DFT results

At the PBEsol level, a neutral Pd-on-Pt antisite in MgZrPtPd (space group F-43m) (32-atom cell) shows a density of states N(E) averaged over approximately EF ± 0.4 eV of 0.608 states/eV per atom.